DFT results

formula; symmetry; system; theory; result
Ba2Pt3PdZn4; #115; V_Zn⁰ center (site 2 of 3), 30-atom supercell; r²SCAN; density of states within about 0.4 eV of the Fermi energy 0.293 states/eV per atom
Co3PdNi4; R3m; Cu substituting for Ni (site 2 of 4), 6.25% Cu; SOGGA; "density of states within about 0.4 eV of the Fermi energy 1.243 states/eV per atom; spin polarisation near the Fermi level -62.69 %; total spin moment per cell 30.39 μB; max. atomic spin moment m_s 1.795 μB"